Relaxed structures from a DFT study of W substituting for Si at the coincidence interface of C54 TiSi2(001) with Si-terminated 3C-SiC(111)

They can include metastable forms and reference structures, such as a clean host or a free molecule. Learned potentials proposed many of the starting structures, and made any amorphous part.

A periodic cell (C28Si69Ti21W), relaxed in r2SCAN with the first 23 atoms held:
119
Lattice="7.1153 4.1324 0 -7.1577 4.1324 0 -0.29 -1.2874 25.1803" pbc="T T T"
Si -1.06 2.913 21.237
Si 0.956 5.28 21.221
Si -0.024 -0.039 21.256
Si 2.013 2.316 21.264
Si -4.133 3.515 21.3
Si 4.022 4.667 21.301
Si -2.12 5.855 21.264
C 3.356 1.147 21.791
C 0.277 1.771 21.862
C -2.76 2.281 21.937
C -5.852 2.922 21.937
C 5.426 3.492 21.93
C 2.333 4.121 21.936
C -0.731 4.649 21.858
Ti -1.344 1.059 23.666
Si -1.376 4.418 23.725
Si 1.046 -0.406 23.824
Si 0.933 2.021 23.757
Si 5.71 2.688 23.832
Si -3.173 2.805 23.844
Si 2.775 3.618 23.831
Ti 0.907 5.341 23.764
Ti 3.352 1.139 23.972
Ti 0.067 4.489 0.614
Si -2.315 2.996 0.732
Ti -4.602 4.462 0.732
Ti 4.749 4.505 0.729
Si 2.483 5.961 0.749
Si 0.124 1.75 0.765
Si 0.014 7.224 0.791
Si 2.398 3.065 0.884
Si -2.266 5.914 0.884
Si 0.056 3.1 2.846
Ti 0.116 0.353 2.9
Si -2.218 1.729 2.897
Si 2.504 1.712 2.906
Si -4.71 3.1 2.901
Si 4.836 3.123 2.911
Ti -2.283 4.449 2.892
Ti 2.466 4.512 2.903
Si 0.124 5.858 2.853
Si -1.101 1.01 5.005
Ti -3.461 2.412 5.011
Ti 1.286 2.417 5.004
Si -5.827 3.8 5.016
Si -1.05 3.828 5.011
Si 3.685 3.796 5.026
Si 1.243 5.138 5.026
Si -3.493 5.158 5.022
Ti -1.097 6.533 5.006
Si 1.305 1.006 7.121
Ti -1.073 2.415 7.093
Si -3.416 3.811 7.131
Si 6.093 3.798 7.107
Si 3.64 5.143 7.129
Ti 1.312 6.531 7.13
Ti 3.686 2.407 7.161
Si 1.338 3.81 7.152
Si -1.131 5.15 7.17
Si 0.171 1.808 9.161
Si -2.28 3.049 9.236
Ti 4.881 4.461 9.214
Si 0.036 7.156 9.205
Ti -4.627 4.481 9.278
Ti 0.121 4.476 9.301
Si 2.568 5.861 9.301
Si 2.513 3.12 9.356
Si -2.252 5.94 9.378
W 0.217 0.342 11.145
Si -2.258 1.657 11.313
Si 2.496 1.79 11.437
Si 0.075 2.979 11.4
Ti -2.23 4.407 11.393
Si 0.182 5.943 11.446
Si -4.641 3.124 11.451
Ti 2.401 4.476 11.567
Ti 5.108 3.21 11.821
Si 0.018 0.004 13.652
Si 2.014 2.297 13.745
Si -1.018 2.971 13.724
Si 4.037 4.741 13.746
Si -4.148 3.496 13.771
Si 0.891 5.342 13.767
Si -2.141 5.741 13.785
C 5.374 3.474 14.268
C 2.31 4.127 14.282
C 0.304 1.765 14.377
C -2.736 2.352 14.368
C -5.843 2.931 14.418
C -0.733 4.687 14.455
C -3.834 5.253 14.451
Si 5.377 3.497 16.202
Si 2.314 4.11 16.227
Si 0.297 1.743 16.257
Si -2.758 2.333 16.257
Si -5.837 2.926 16.275
Si -0.744 4.688 16.305
Si -3.82 5.269 16.3
C -1.406 1.132 16.85
C 3.68 2.929 16.85
C 1.646 0.556 16.908
C -4.462 1.734 16.866
C 0.629 3.512 16.88
C -2.446 4.095 16.903
C -0.422 6.469 16.876
Si -1.405 1.133 18.747
Si 1.66 0.556 18.781
Si -4.452 1.729 18.759
Si 3.688 2.921 18.753
Si 0.626 3.5 18.756
Si -2.448 4.093 18.776
Si -0.421 6.471 18.755
C -0.039 -0.03 19.381
C 1.985 2.342 19.374
C -1.086 2.904 19.36
C -4.14 3.483 19.397
C 4.023 4.677 19.398
C 0.955 5.28 19.365
C -2.101 5.875 19.371

A periodic cell (C28Si69Ti21W), relaxed in r2SCAN with the first 23 atoms held:
119
Lattice="7.1153 4.1324 0 -7.1577 4.1324 0 -0.29 -1.2874 25.1803" pbc="T T T"
Si -1.06 2.913 21.237
Si 0.956 5.28 21.221
Si -0.024 -0.039 21.256
Si 2.013 2.316 21.264
Si -4.133 3.515 21.3
Si 4.022 4.667 21.301
Si -2.12 5.855 21.264
C 3.356 1.147 21.791
C 0.277 1.771 21.862
C -2.76 2.281 21.937
C -5.852 2.922 21.937
C 5.426 3.492 21.93
C 2.333 4.121 21.936
C -0.731 4.649 21.858
Ti -1.344 1.059 23.666
Si -1.376 4.418 23.725
Si 1.046 -0.406 23.824
Si 0.933 2.021 23.757
Si 5.71 2.688 23.832
Si -3.173 2.805 23.844
Si 2.775 3.618 23.831
Ti 0.907 5.341 23.764
Ti 3.352 1.139 23.972
Ti 0.022 4.457 0.617
Si -2.36 2.973 0.733
Ti -4.644 4.443 0.746
Ti 4.712 4.484 0.727
Si 0.086 1.726 0.782
Si 2.442 5.939 0.758
Si -0.027 7.203 0.79
Si 2.359 3.044 0.886
Si -2.306 5.891 0.891
Ti 0.011 0.32 2.915
Si -2.328 1.704 2.904
Si 2.384 1.699 2.927
Si -4.836 3.078 2.917
Si -0.041 3.075 2.862
Si 4.724 3.101 2.906
Ti -2.399 4.427 2.904
Ti 2.357 4.491 2.91
Si 0.019 5.831 2.859
Si -1.244 0.966 5.002
Ti -3.596 2.372 5.014
Si 3.545 3.74 5.03
Si -1.198 3.771 5.009
Si -3.654 5.121 5.042
Si 1.112 5.108 5.032
Ti -1.236 6.488 4.998
Ti 1.142 2.359 5.06
Si -5.937 3.785 5.075
Ti -1.236 2.368 7.093
Si 5.897 3.768 7.093
Si -1.295 5.089 7.126
Si 3.451 5.112 7.094
Ti 3.502 2.359 7.191
Si -3.611 3.763 7.157
Si 1.137 3.771 7.161
Ti 1.085 6.498 7.184
Si 0.991 1.008 7.384
Si -2.464 2.978 9.166
Ti 4.509 4.287 9.187
Si -0.191 7.326 9.237
Ti -0.021 4.534 9.299
Si -2.338 5.803 9.291
Si 2.375 5.823 9.3
Si 1.997 2.864 9.37
Ti -4.743 4.396 9.419
W -0.361 1.57 9.779
Si 3.276 1.992 11.27
Ti -2.083 4.235 11.342
Si -2.356 1.525 11.387
Si 0.783 0.155 11.477
Si -4.337 2.923 11.515
Si 0.257 3.151 11.53
Si 0.326 5.721 11.529
Ti 5.532 3.176 11.577
Ti 2.498 4.386 11.612
Si 2.083 2.327 13.635
Si -0.981 2.985 13.719
Si 4.177 4.749 13.704
Si -2.033 5.772 13.701
Si 0.13 -0.009 13.752
Si -4.053 3.492 13.778
Si 0.992 5.335 13.805
C 2.426 4.129 14.248
C 0.379 1.769 14.344
C 5.495 3.484 14.252
C -2.663 2.349 14.401
C -5.745 2.927 14.445
C -3.748 5.281 14.371
C -0.655 4.697 14.45
Si 0.36 1.748 16.241
Si 5.452 3.497 16.205
Si 2.389 4.107 16.206
Si -2.702 2.331 16.267
Si -5.77 2.923 16.297
Si -0.689 4.695 16.294
Si -3.756 5.283 16.25
C -1.343 1.135 16.847
C 3.745 2.93 16.832
C 1.711 0.566 16.888
C -4.405 1.726 16.872
C 0.69 3.516 16.858
C -2.397 4.104 16.887
C -0.362 6.47 16.884
Si -1.368 1.135 18.746
Si 3.723 2.921 18.746
Si 0.66 3.501 18.745
Si 1.699 0.562 18.772
Si -4.419 1.726 18.762
Si -2.418 4.099 18.767
Si -0.387 6.472 18.759
C -0.005 -0.028 19.377
C 2.014 2.345 19.366
C -1.058 2.908 19.351
C -4.112 3.484 19.391
C 4.054 4.677 19.395
C 0.984 5.279 19.363
C -2.073 5.877 19.368

A periodic cell (C28Si69Ti21W), relaxed in r2SCAN with the first 23 atoms held:
119
Lattice="7.1153 4.1324 0 -7.1577 4.1324 0 -0.29 -1.2874 25.1803" pbc="T T T"
Si -1.06 2.913 21.237
Si 0.956 5.28 21.221
Si -0.024 -0.039 21.256
Si 2.013 2.316 21.264
Si -4.133 3.515 21.3
Si 4.022 4.667 21.301
Si -2.12 5.855 21.264
C 3.356 1.147 21.791
C 0.277 1.771 21.862
C -2.76 2.281 21.937
C -5.852 2.922 21.937
C 5.426 3.492 21.93
C 2.333 4.121 21.936
C -0.731 4.649 21.858
Ti -1.344 1.059 23.666
Si -1.376 4.418 23.725
Si 1.046 -0.406 23.824
Si 0.933 2.021 23.757
Si 5.71 2.688 23.832
Si -3.173 2.805 23.844
Si 2.775 3.618 23.831
Ti 0.907 5.341 23.764
Ti 3.352 1.139 23.972
Ti 0.063 4.524 0.607
Si -2.319 3.03 0.729
Ti -4.607 4.497 0.73
Ti 4.741 4.541 0.715
Si 2.477 5.992 0.741
Si 0.113 1.784 0.758
Si 0.005 7.266 0.779
Si 2.391 3.102 0.877
Si -2.273 5.952 0.877
Si -0.003 3.154 2.83
Si 0.059 5.912 2.842
Ti 0.052 0.402 2.888
Si -2.285 1.778 2.883
Si 2.436 1.765 2.897
Si -4.786 3.151 2.893
Si 4.77 3.179 2.892
Ti -2.353 4.503 2.879
Ti 2.395 4.566 2.892
Si -1.172 1.1 4.977
Ti -3.524 2.517 4.99
Ti 1.222 2.501 4.989
Si -5.87 3.897 5.026
Si -1.11 3.917 4.973
Si 3.619 3.892 5.003
Si -3.563 5.252 5.009
Si 1.181 5.256 5.016
Ti -1.159 6.63 4.982
Ti -1.18 2.528 7.047
Ti 3.586 2.521 7.149
Si -3.568 3.921 7.134
Si 1.192 3.883 7.108
Si 5.993 3.925 7.087
Si -1.241 5.239 7.101
Si 3.518 5.278 7.076
Si 1.158 1.133 7.157
Ti 1.135 6.653 7.191
Ti 4.682 4.511 9.146
Si -0.127 1.74 9.202
Si -2.391 3.165 9.155
Si 2.296 3.247 9.247
Ti 0.037 4.596 9.226
Si -2.287 5.995 9.286
Si 2.452 6.009 9.257
Ti -4.758 4.622 9.376
Si -0.119 7.485 9.374
Si -1.812 1.819 11.16
Si 3.253 2.121 11.274
W 0.733 2.733 11.294
Ti -1.99 4.429 11.308
Ti 2.851 4.642 11.384
Si 0.77 0.191 11.464
Si -4.232 3.106 11.465
Si 0.394 5.395 11.598
Ti 5.539 3.146 11.703
Si 1.977 2.295 13.679
Si -0.943 2.868 13.716
Si 4.098 4.659 13.713
Si -2.067 5.707 13.746
Si 0.1 -0.127 13.803
Si -4.074 3.439 13.778
Si 1.002 5.244 13.839
C 5.458 3.409 14.274
C 0.339 1.64 14.42
C -2.671 2.281 14.368
C 2.381 4.048 14.362
C -0.679 4.61 14.45
C -3.798 5.233 14.367
C -5.747 2.844 14.465
Si 5.427 3.445 16.222
Si 0.332 1.676 16.288
Si -2.715 2.282 16.252
Si -5.778 2.867 16.313
Si 2.369 4.053 16.257
Si -0.71 4.632 16.3
Si -3.784 5.238 16.255
C 1.697 0.511 16.913
C -1.374 1.083 16.869
C -4.412 1.683 16.893
C 3.729 2.876 16.861
C 0.663 3.459 16.886
C -2.42 4.057 16.886
C -0.377 6.417 16.886
Si 1.691 0.531 18.786
Si -1.386 1.106 18.757
Si -4.423 1.701 18.771
Si 3.714 2.888 18.759
Si 0.645 3.471 18.759
Si -2.431 4.07 18.767
Si -0.396 6.441 18.761
C -0.016 -0.053 19.382
C 2.004 2.32 19.377
C -1.072 2.883 19.359
C -4.119 3.46 19.404
C 4.043 4.649 19.408
C 0.977 5.255 19.369
C -2.079 5.85 19.375

A periodic cell (C28Si69Ti21W), relaxed in r2SCAN with the first 23 atoms held:
119
Lattice="7.1153 4.1324 0 -7.1577 4.1324 0 -0.29 -1.2874 25.1803" pbc="T T T"
Si -1.06 2.913 21.237
Si 0.956 5.28 21.221
Si -0.024 -0.039 21.256
Si 2.013 2.316 21.264
Si -4.133 3.515 21.3
Si 4.022 4.667 21.301
Si -2.12 5.855 21.264
C 3.356 1.147 21.791
C 0.277 1.771 21.862
C -2.76 2.281 21.937
C -5.852 2.922 21.937
C 5.426 3.492 21.93
C 2.333 4.121 21.936
C -0.731 4.649 21.858
Ti -1.344 1.059 23.666
Si -1.376 4.418 23.725
Si 1.046 -0.406 23.824
Si 0.933 2.021 23.757
Si 5.71 2.688 23.832
Si -3.173 2.805 23.844
Si 2.775 3.618 23.831
Ti 0.907 5.341 23.764
Ti 3.352 1.139 23.972
Ti 0.088 4.494 0.616
Si -2.295 2.998 0.737
Ti -4.586 4.462 0.731
Ti 4.767 4.505 0.736
Si 2.504 5.964 0.747
Si 0.144 1.75 0.765
Si 0.034 7.226 0.798
Si 2.417 3.064 0.886
Si -2.248 5.912 0.884
Si 0.113 3.099 2.849
Ti 0.172 0.354 2.904
Si -2.144 1.725 2.909
Si 2.564 1.709 2.904
Si -4.643 3.097 2.901
Si 4.904 3.115 2.919
Ti -2.222 4.448 2.897
Ti 2.533 4.507 2.905
Si 0.18 5.854 2.858
Si -1.044 0.97 5.043
Ti -3.386 2.41 5.015
Ti 1.355 2.408 5.003
Si -5.75 3.789 4.999
Si -0.985 3.822 5.019
Si 3.77 3.78 5.033
Si 1.322 5.134 5.012
Si -3.418 5.169 5.032
Ti -1.019 6.535 5.029
Si 1.433 0.962 7.106
Ti -0.968 2.4 7.101
Si -3.326 3.806 7.119
Si 1.429 3.809 7.125
Si 3.756 5.139 7.13
Ti 1.397 6.514 7.112
Ti 3.797 2.417 7.199
Si -1.022 5.162 7.181
Si 6.309 3.721 7.273
Si 0.308 1.661 9.116
Si -2.193 3.027 9.215
Si 2.6 5.782 9.222
Si 2.501 3.096 9.328
Ti 0.166 4.363 9.281
Ti 4.989 4.494 9.26
Ti -4.417 4.58 9.296
Si -1.935 6.045 9.436
W 0.492 7.255 9.735
Si -2.539 1.714 11.333
Si 0.042 0.723 11.399
Si 3.041 2.036 11.446
Ti -2.298 4.354 11.365
Si -4.578 3.081 11.453
Si 0.032 3.104 11.459
Si -0.072 5.653 11.523
Ti 2.345 4.483 11.561
Ti 5.246 3.33 11.868
Si 1.972 2.328 13.668
Si -1.093 2.991 13.716
Si 3.978 4.772 13.725
Si -0.062 0.008 13.751
Si -4.212 3.522 13.761
Si 0.846 5.352 13.764
Si -2.185 5.764 13.769
C 5.316 3.498 14.271
C 2.26 4.142 14.278
C 0.257 1.776 14.351
C -2.799 2.373 14.374
C -5.899 2.953 14.415
C -3.881 5.277 14.428
C -0.78 4.703 14.457
Si 0.268 1.755 16.247
Si 5.34 3.511 16.211
Si 2.281 4.119 16.216
Si -2.799 2.347 16.256
Si -5.875 2.939 16.282
Si -0.78 4.698 16.302
Si -3.852 5.285 16.284
C -1.436 1.147 16.842
C 3.648 2.94 16.846
C 1.617 0.57 16.899
C -4.499 1.743 16.862
C 0.599 3.521 16.87
C -2.48 4.108 16.899
C -0.456 6.48 16.877
Si -1.423 1.142 18.745
Si 1.643 0.564 18.778
Si -4.473 1.735 18.757
Si 3.669 2.927 18.752
Si 0.607 3.504 18.752
Si -2.468 4.101 18.774
Si -0.44 6.477 18.756
C -0.054 -0.024 19.378
C 1.969 2.347 19.371
C -1.102 2.911 19.356
C -4.157 3.488 19.394
C 4.007 4.683 19.393
C 0.938 5.284 19.362
C -2.117 5.881 19.369

A periodic cell (C28Si69Ti21W), relaxed in r2SCAN with the first 23 atoms held:
119
Lattice="7.1153 4.1324 0 -7.1577 4.1324 0 -0.29 -1.2874 25.1803" pbc="T T T"
Si -1.06 2.913 21.237
Si 0.956 5.28 21.221
Si -0.024 -0.039 21.256
Si 2.013 2.316 21.264
Si -4.133 3.515 21.3
Si 4.022 4.667 21.301
Si -2.12 5.855 21.264
C 3.356 1.147 21.791
C 0.277 1.771 21.862
C -2.76 2.281 21.937
C -5.852 2.922 21.937
C 5.426 3.492 21.93
C 2.333 4.121 21.936
C -0.731 4.649 21.858
Ti -1.344 1.059 23.666
Si -1.376 4.418 23.725
Si 1.046 -0.406 23.824
Si 0.933 2.021 23.757
Si 5.71 2.688 23.832
Si -3.173 2.805 23.844
Si 2.775 3.618 23.831
Ti 0.907 5.341 23.764
Ti 3.352 1.139 23.972
Ti 0.023 4.46 0.618
Si -2.36 2.972 0.736
Ti -4.641 4.441 0.744
Ti 4.714 4.483 0.735
Si 0.091 1.726 0.777
Si 2.441 5.932 0.761
Si -0.027 7.205 0.795
Si 2.36 3.046 0.886
Si -2.302 5.896 0.896
Ti 0.011 0.325 2.917
Si -2.321 1.705 2.919
Si 2.402 1.692 2.919
Si -4.806 3.068 2.912
Si -0.051 3.074 2.853
Si 4.722 3.099 2.924
Ti -2.389 4.426 2.905
Ti 2.359 4.487 2.92
Si 0.019 5.834 2.868
Si -1.239 0.96 5.028
Ti -3.586 2.369 5.045
Ti 1.158 2.371 5.012
Si -5.94 3.731 5.031
Si -1.174 3.791 5.025
Si -3.631 5.116 5.04
Si 1.101 5.107 5.047
Ti -1.234 6.499 5.026
Si 3.558 3.772 5.061
Si 1.132 0.921 7.1
Ti -1.269 2.375 7.113
Si 1.193 3.77 7.142
Ti 3.509 2.375 7.19
Si -3.646 3.77 7.168
Si 5.911 3.754 7.171
Si -1.334 5.13 7.172
Si 3.451 5.105 7.199
Ti 1.1 6.48 7.222
Si 0.094 1.817 9.055
Si -2.487 3.059 9.21
Ti -0.087 4.354 9.246
Ti 4.712 4.433 9.312
Si 2.287 2.98 9.425
Ti -4.893 4.389 9.362
Si -2.516 5.863 9.379
Si -0.146 7.078 9.408
Si 2.209 5.839 9.494
Si -0.106 0.693 11.047
Si -3.175 1.944 11.256
Si -0.058 3.056 11.445
Ti -2.339 4.36 11.408
Si 0.037 5.493 11.448
Si 2.75 1.671 11.48
Ti 5.258 3.04 11.65
Ti 2.3 4.223 11.714
W -5.516 3.256 11.894
Si 0.078 0.003 13.708
Si 2.065 2.275 13.739
Si -0.994 2.98 13.708
Si 4.081 4.727 13.672
Si -3.944 3.582 13.764
Si 0.982 5.305 13.777
Si -2.081 5.752 13.757
C 5.456 3.493 14.225
C 0.349 1.755 14.349
C -5.724 2.933 14.333
C 2.375 4.1 14.279
C -2.665 2.327 14.375
C -0.666 4.701 14.441
C -3.75 5.305 14.494
Si 0.342 1.742 16.245
Si -5.758 2.941 16.235
Si 5.434 3.508 16.189
Si 2.367 4.103 16.218
Si -2.705 2.325 16.253
Si -0.689 4.695 16.29
Si -3.757 5.292 16.319
C -1.355 1.134 16.848
C -4.417 1.735 16.847
C -0.354 6.482 16.841
C 1.698 0.562 16.89
C 3.738 2.946 16.855
C 0.676 3.51 16.864
C -2.393 4.097 16.895
Si -1.375 1.135 18.747
Si 0.654 3.498 18.749
Si -0.383 6.477 18.74
Si 1.688 0.556 18.775
Si -4.426 1.732 18.752
Si 3.721 2.93 18.755
Si -2.415 4.094 18.772
C -0.012 -0.029 19.376
C 2.011 2.343 19.365
C -1.059 2.905 19.355
C -4.115 3.485 19.388
C 4.048 4.684 19.395
C 0.98 5.28 19.356
C -2.07 5.879 19.36

A periodic cell (C28Si69Ti21W), relaxed in r2SCAN with the first 23 atoms held:
119
Lattice="7.1153 4.1324 0 -7.1577 4.1324 0 -0.29 -1.2874 25.1803" pbc="T T T"
Si -1.06 2.913 21.237
Si 0.956 5.28 21.221
Si -0.024 -0.039 21.256
Si 2.013 2.316 21.264
Si -4.133 3.515 21.3
Si 4.022 4.667 21.301
Si -2.12 5.855 21.264
C 3.356 1.147 21.791
C 0.277 1.771 21.862
C -2.76 2.281 21.937
C -5.852 2.922 21.937
C 5.426 3.492 21.93
C 2.333 4.121 21.936
C -0.731 4.649 21.858
Ti -1.344 1.059 23.666
Si -1.376 4.418 23.725
Si 1.046 -0.406 23.824
Si 0.933 2.021 23.757
Si 5.71 2.688 23.832
Si -3.173 2.805 23.844
Si 2.775 3.618 23.831
Ti 0.907 5.341 23.764
Ti 3.352 1.139 23.972
Ti 0.063 4.505 0.615
Si -2.323 3.013 0.738
Ti -4.607 4.48 0.739
Ti 4.745 4.524 0.729
Si 0.12 1.766 0.769
Si 2.479 5.974 0.752
Si 0.007 7.244 0.793
Si 2.391 3.086 0.888
Si -2.27 5.935 0.889
Ti 0.069 0.376 2.908
Si 2.458 1.742 2.918
Si -2.252 1.756 2.907
Si -4.745 3.123 2.904
Si 0.018 3.123 2.85
Si 4.781 3.154 2.915
Ti -2.324 4.478 2.901
Ti 2.425 4.538 2.916
Si 0.083 5.884 2.859
Si -1.154 1.052 5.024
Ti -3.502 2.462 5.025
Ti 1.251 2.468 5.025
Si -5.854 3.83 5.008
Si -1.084 3.861 5.013
Si -3.532 5.212 5.037
Si 1.2 5.192 5.041
Ti -1.147 6.577 5.005
Si 3.653 3.869 5.056
Si 1.244 1.015 7.108
Ti -1.119 2.451 7.121
Si 6.065 3.84 7.148
Si -1.207 5.19 7.134
Ti 3.639 2.467 7.189
Si -3.52 3.869 7.151
Si 1.279 3.9 7.186
Si 3.537 5.274 7.202
Ti 1.213 6.611 7.173
Si 0.173 1.767 9.128
Si -2.556 2.936 9.189
Ti 4.752 4.419 9.215
Ti -0.093 4.335 9.288
Si -2.286 5.919 9.347
Si 2.326 3.096 9.416
Ti -4.722 4.522 9.371
Si -0.041 7.206 9.415
W 2.166 5.701 9.547
Si 0.452 0.557 11.236
Si -2.621 1.611 11.286
Ti -2.124 4.32 11.323
Si 3.219 1.938 11.374
Si 0.08 2.963 11.467
Si -4.46 3.158 11.518
Si 0.277 5.655 11.478
Ti 5.475 3.242 11.765
Ti 2.4 4.224 11.826
Si 0.035 -0.075 13.731
Si 2.046 2.272 13.685
Si -1.005 2.93 13.722
Si 4.107 4.718 13.725
Si -2.105 5.722 13.726
Si -4.136 3.454 13.793
Si 0.929 5.302 13.793
C 0.336 1.703 14.339
C 5.418 3.443 14.266
C 2.362 4.09 14.274
C -2.71 2.324 14.378
C -5.817 2.893 14.445
C -0.704 4.654 14.442
C -3.8 5.228 14.404
Si 0.326 1.707 16.242
Si 5.407 3.469 16.208
Si 2.347 4.078 16.212
Si -2.735 2.308 16.261
Si -5.816 2.897 16.299
Si -0.724 4.662 16.295
Si -3.791 5.25 16.273
C -1.379 1.108 16.843
C 3.706 2.903 16.841
C 1.676 0.535 16.898
C -4.439 1.704 16.865
C 0.653 3.482 16.856
C -2.426 4.075 16.893
C -0.402 6.441 16.882
Si -1.389 1.12 18.746
Si 0.639 3.483 18.745
Si 1.677 0.544 18.777
Si -4.438 1.712 18.759
Si 3.702 2.905 18.75
Si -2.436 4.081 18.771
Si -0.409 6.454 18.759
C -0.024 -0.042 19.377
C 1.997 2.33 19.368
C -1.074 2.893 19.352
C -4.128 3.47 19.393
C 4.036 4.664 19.394
C 0.967 5.264 19.36
C -2.091 5.863 19.37

A slab (C28Si69Ti21W, net moment 1 μB), relaxed in r2SCAN with the first 23 atoms held:
119
Lattice="7.1153 4.1324 0 -7.1577 4.1324 0 0 0 36.32" pbc="T T F"
Si 2.013 2.316 14.02
Si -1.06 2.913 13.993
Si 0.956 5.28 13.977
Si -2.12 5.855 14.02
Si -0.066 8.226 14.012
Si -4.133 3.515 14.056
Si 4.022 4.667 14.057
C -3.802 5.279 14.547
C 0.277 1.771 14.618
C -0.731 4.649 14.614
C -2.76 2.281 14.693
C 5.426 3.492 14.686
C 2.333 4.121 14.692
C 1.263 7.054 14.693
Ti -1.344 1.059 16.422
Si 0.933 2.021 16.514
Si -1.376 4.418 16.481
Ti 0.907 5.341 16.52
Si -3.173 2.805 16.6
Si 2.775 3.618 16.587
Si -6.112 3.726 16.58
Si -1.448 6.82 16.588
Ti -3.806 5.271 16.728
Si 2.006 2.318 6.503
Si -1.057 2.916 6.505
Si -4.112 3.499 6.5
Si 4.035 4.677 6.502
Si 0.969 5.273 6.504
Si -2.089 5.854 6.5
Si -0.063 8.226 6.504
C 0.304 1.733 7.104
C -2.753 2.316 7.103
C 5.397 3.494 7.098
C 2.332 4.092 7.1
C -0.728 4.682 7.111
C -3.79 5.271 7.102
C 1.302 7.046 7.101
Si 0.304 1.729 9.001
Si -2.756 2.318 8.999
Si 5.394 3.498 8.995
Si 2.331 4.09 8.998
Si -0.733 4.682 9.003
Si -3.792 5.273 8.999
Si 1.302 7.044 9
C -1.395 1.134 9.617
C 3.695 2.912 9.617
C 0.629 3.503 9.615
C -2.433 4.091 9.619
C -5.487 4.682 9.622
C 2.664 5.857 9.62
C -0.396 6.454 9.615
Si -1.398 1.135 11.507
Si 3.695 2.909 11.511
Si 0.625 3.494 11.501
Si -2.439 4.093 11.512
Si -5.484 4.684 11.516
Si 2.671 5.859 11.512
Si -0.405 6.46 11.501
C 1.986 2.336 12.121
C -1.083 2.905 12.113
C -4.131 3.482 12.143
C 0.964 5.272 12.118
C -2.089 5.87 12.121
C -0.07 8.229 12.126
C 4.029 4.672 12.152
Ti -0.229 3.203 18.556
Si -0.168 0.467 18.716
Si -2.609 1.713 18.68
Ti -4.9 3.177 18.684
Ti 4.455 3.22 18.677
Si 2.185 4.672 18.694
Si -0.289 5.937 18.738
Si 2.101 1.778 18.829
Si -2.561 4.631 18.829
Si -0.262 1.817 20.8
Ti -2.602 3.17 20.847
Si -0.187 4.578 20.809
Ti 2.148 3.229 20.86
Si -4.971 4.565 20.863
Si 4.578 4.583 20.86
Si 2.087 5.944 20.864
Si -2.636 5.971 20.865
Ti -0.242 7.333 20.855
Ti 0.966 1.137 22.965
Si -1.361 2.55 22.967
Si 3.368 2.519 22.985
Si -3.826 3.874 22.99
Si 0.918 3.863 22.995
Si 5.683 3.859 22.962
Ti -1.414 5.251 22.967
Ti 3.334 5.272 22.988
Si 0.991 6.661 22.984
Ti -1.418 1.133 25.059
Si -3.766 2.531 25.142
Si 0.976 2.508 25.135
Si -6.217 3.887 25.121
Si -1.452 3.863 25.134
Si 3.292 3.875 25.089
Ti -3.793 5.264 25.14
Ti 0.947 5.269 25.135
Si -1.381 6.641 25.103
Si -0.307 0.363 27.176
Si -2.618 1.726 27.23
Ti 4.476 3.079 27.192
Si 2.143 1.823 27.264
Ti -4.997 3.247 27.344
Ti -0.214 3.179 27.318
Si -2.61 4.527 27.33
Si 2.178 4.627 27.263
Si -0.262 6.007 27.291
W 0.614 1.383 29.214
Si 5.343 4.438 29.237
Ti 2.682 3.284 29.345
Ti -2.23 2.897 29.404
Ti -1.634 5.661 29.42
Si 2.468 5.825 29.423
Si 0.485 7.112 29.404
Si -4.096 4.814 29.517
Si 0.154 3.767 29.922
